DFT results

bare monoclinic ZrO2(001), ordered monolayer of the thiol C18H38S (R-SH → RS* + H*, R = octadecyl, H* on a surface anion), 3.73 molecules per nm², 1 per cell
functional: rev-vdW-DF2
remark: not checked against measurements; the surface may rebuild to a lower form
reaction energy per molecule (from the uncoated surface and the gas, negative if favourable): -2.92 eV
reaction energy per area (from the uncoated surface and the gas, negative if favourable): -10.9 eV/nm²